CaZn2As2 (P-3m1)
functional: r²SCAN
field gradient Vzz (Ca): -0.032 ×10²¹ V/m²
field gradient's asymmetry (Ca): 0.00
quadrupole coupling size (Ca): 0.032 MHz
highest NQR line (Ca): 0.007 MHz
field gradient Vzz (Zn): 0.99 ×10²¹ V/m²
field gradient's asymmetry (Zn): 0.00